Computed values

low-density amorphous InGaZnO$_4$ (5.53 g/cm³), O atom (bonded to 1 Ga and 3 Zn; 3.34 Å from the defect) at an O vacancy holding one H (charge -1; as H on metal; the missing O was bonded to 3 In and 1 Ga; nearest metals Zn at 1.4 Å, In at 1.8 Å, In at 2.3 Å, Ga at 3.0 Å and Ga at 3.5 Å) | r2SCAN (remark: not checked against measurements; a learned potential made the glass; metals trap two of the electrons, and in HSE06 such forms are almost never as stable as charge +1; includes a lasting rearrangement of the glass; without the cell's charged background, about 0.2 eV higher per unit of positive charge; with the core hole its sign may differ) | initial-state O 1s binding-energy shift (relative to its element's mean in the defect-free film): 0.43 eV | initial-state O 1s binding-energy shift (relative to the same atom without the defect): -0.18 eV